Calculated properties

According to B3LYP-D4/C-PCM, the first intermediate in the aqueous cleavage of the Si-C bond of Si(OH)3-CH3 (a cluster model of a low-k organosilicate) by acid hydrolysis with H3O⁺ (4 further explicit waters, etchant at 1 mol/L, dissociative path; at this point: with the bond broken and nothing in its place) has a Si-C distance (bond to the leaving group) of 3.066 Å. According to B3LYP-D4/C-PCM, the aqueous intermediate for Si-C bond scission in the low-k SiCOH cluster model Si(OH)3-CH3 by HF2⁻ (1 further explicit water, etchant at 1 mol/L, associative path; at this point: adduct) has a Si-C distance (bond to the leaving group) of 1.873 Å, a Si-F distance (new bond) of 1.770 Å and an angle between the new bond and the bond to the leaving group of 91 degrees. According to B3LYP-D4/C-PCM, the first transition state in the aqueous cleavage of the Si-C bond of Si(OH)3-CH2F (a cluster model of a low-k film, as made or after a plasma) by OH⁻ (3 further explicit waters, etchant at 1 mol/L, associative path; at this point: Si-O forms) has a Si-C distance (bond to the leaving group) of 1.893 Å, a magnitude of the imaginary frequency of 163 cm-1, a Si-O distance (forming bond) of 2.386 Å and an angle between the forming bond and the bond to the leaving group of 78 degrees. At the ωB97X-D3(BJ) level, the homogeneous gas reaction in which Si(CH2CH3)2(CH3)2 and Zn(C2H5)2 swap ligands to yield Si(CH2CH3)3(CH3) and Zn(C2H5)(CH3) shows a Si-C distance (new bond in the first product) of 1.88 Å, a Si-C Mayer bond order (new bond in the first product) of 1.08, a Hirshfeld charge on the Si in the first product of 0.37 e, a Zn-C distance (new bond in the second product) of 1.94 Å, a Zn-C Mayer bond order (new bond in the second product) of 1.01 and a Hirshfeld charge on the Zn in the second product of 0.48 e. At the ωB97X-D3(BJ) level, the transition state of the gas-phase ligand exchange Si(CH3)4 + SiH3N(CH3)2 → Si(CH3)3(N(CH3)2) + SiH3CH3 (on the singlet potential energy surface) shows a Si-C distance (breaking bond) of 2.25 Å, a Si-C Mayer bond order (breaking bond) of 0.60, a Si-N distance (breaking bond) of 1.84 Å, a Si-N Mayer bond order (breaking bond) of 0.75, a Si-N distance (forming bond) of 1.92 Å and a Si-N Mayer bond order (forming bond) of 0.64. According to ωB97X-D3(BJ), an intermediate of the gas-phase reaction CoCp(CO)2 + Si(OCH3)(OSiH3)3 → Co(CH3O)(CO)2 + Si(OSiH3)3(cyclo[CHCHCHCHCH]) (singlet, with both the old and the new bonds; second reactant: a molecular model of a methoxy group; surface modeled: silica) has a Si-C distance (bond that the reaction forms) of 1.92 Å and a Si-C Mayer bond order (bond that the reaction forms) of 0.94. At the ωB97X-D3(BJ) level, the transition structure for gas-phase silyl-group transfer between In(CH3)3 and Si2Cl6 to form In(SiCl3)(CH3)2 and SiCl3CH3 (step 1 of 2 along the singlet reaction coordinate) shows a Si-C distance (bond that the reaction forms) of 2.41 Å and a Si-C Mayer bond order (bond that the reaction forms) of 0.42. According to B3LYP-D4/C-PCM, the first transition state in the aqueous cleavage of the Si-C bond of Si(OH)2F-CH3 (a cluster model of a low-k organosilicate) by water (helped by ethylenediamine) (3 further explicit waters, etchant at 1 mol/L, associative path; at this point: Si-O forms and 2 H transfers) has a Si-C distance (bond to the leaving group) of 1.857 Å, a magnitude of the imaginary frequency of 146 cm-1, a Si-O distance (forming bond) of 2.292 Å and an angle between the forming bond and the bond to the leaving group of 83 degrees. According to ωB97X-D3(BJ), the SiF2(CH3)2 + HF → SiF3CH3 + CH4 protolysis transition state in the gas phase (on the singlet potential energy surface) has a Si-C distance (breaking bond) of 2.08 Å, a Si-C Mayer bond order (breaking bond) of 0.71, a H-F distance (breaking bond) of 1.21 Å, a H-F Mayer bond order (breaking bond) of 0.36, a Si-F distance (forming bond) of 1.93 Å and a Si-F Mayer bond order (forming bond) of 0.56. According to ωB97X-D3(BJ), the homogeneous gas reaction in which SiCl3CH3 and Al(CH3)3 swap ligands to yield SiCl2(CH3)2 and Al(CH3)2Cl has a Si-C distance (new bond in the first product) of 1.85 Å, a Si-C Mayer bond order (new bond in the first product) of 1.16, a Hirshfeld charge on the Si in the first product of 0.38 e, a Al-Cl distance (new bond in the second product) of 2.11 Å, a Al-Cl Mayer bond order (new bond in the second product) of 1.14 and a Hirshfeld charge on the Al in the second product of 0.58 e. According to ωB97X-D3(BJ), the homogeneous gas reaction in which SiHI2CH3 and Al(CH3)3 swap ligands to yield SiI2(CH3)2 and AlH(CH3)2 has a Si-C distance (new bond in the first product) of 1.85 Å, a Si-C Mayer bond order (new bond in the first product) of 1.18, a Hirshfeld charge on the Si in the first product of 0.30 e, a Al-H distance (new bond in the second product) of 1.59 Å, a Al-H Mayer bond order (new bond in the second product) of 0.94 and a Hirshfeld charge on the Al in the second product of 0.55 e. At the ωB97X-D3(BJ) level, the transition state of the gas-phase ligand exchange Ru(C2H5)Cp(CO)2 + SiH2I2 → RuCpI(CO)2 + SiH2ICH2CH3 (on the singlet potential energy surface) shows a Si-C distance (forming bond) of 2.00 Å and a Si-C Mayer bond order (forming bond) of 0.83. According to B3LYP-D4/C-PCM, the second transition state in the aqueous cleavage of the Si-C bond of SiF3-CH2NH2 (a cluster model of a low-k film, as made or after a plasma) by F⁻ (3 further explicit waters, etchant at 1 mol/L, associative path; at this point: Si-F forms) has a Si-C distance (bond to the leaving group) of 1.928 Å, a magnitude of the imaginary frequency of 128 cm-1, a Si-F distance (forming bond) of 2.392 Å and an angle between the forming bond and the bond to the leaving group of 77 degrees. At the ωB97X-D3(BJ) level, the transition state of the gas-phase reaction CoCp(CO)2 + SiH(OSiH3)3 → CoH(CO)2 + Si(OSiH3)3(cyclo[CHCHCHCHCH]) (triplet path; second reactant: a molecular model of a hydride; surface modeled: silica) shows a Si-C distance (forming bond) of 2.19 Å and a Si-C Mayer bond order (forming bond) of 0.58.